First-principles data

| Formula | Space group | Case | Method | Remark | Result |
|---|---|---|---|---|---|
| WSeTe | - | 2D form | rev-vdW-DF2 | doubtful | E_vac − E_VBM 5.41 eV |
| Ge2N2O | Cc | +1% axial strain in the [010] direction | DFT-PBEsol | - | d_max from Ge to its first coordination shell 1.861 angstrom |
| LaYGa2O6 | R32 | - | DFT-PBE | doubtful | harmonic average of the effective mass of holes over crystal directions 1.701 m₀ |
| Ta2Nb5P7 | C2/m | - | MACE-MPA-0 (machine-learned potential) | - | arithmetic mean of the Voigt and Reuss shear moduli 69.05 GPa; Young's modulus (Voigt–Reuss–Hill average) 177.8 GPa |